{"compound": "YCuOSe", "space_group": "P4/nmm", "system": "(100) surface, 7.7 Å film", "method": "SevenNet-0 (machine-learned potential)", "surface energy γ [J m⁻²]": 0.77}
{"compound": "Gd2Si2O7", "space_group": "P21/c", "system": "neutral Va_O defect (site 4 of 4), 44-atom host supercell", "method": "DSH", "calculated largest eigenvalue gap in the neighborhood of the Fermi level [eV]": 5.322, "calculated highest occupied to lowest unoccupied eigenvalue gap [eV]": 5.322, "total magnetization of the cell [μB]": 56, "largest local spin magnetic moment μ_spin [μB]": 6.979}
{"compound": "MgSc2Zn", "space_group": "P4/mmm", "system": "neutral Sc_Mg defect, 32-atom host supercell", "method": "HSE06 hybrid DFT", "electronic DOS in a window of about ±0.4 eV centered on the Fermi energy [states/eV per atom]": 0.703}
{"compound": "ScPbIO6", "space_group": "P312", "system": "neutral H_i defect, 27-atom host supercell", "method": "r2SCAN0", "remark": "doubtful", "calculated largest eigenvalue gap in the neighborhood of the Fermi level [eV]": 2.513}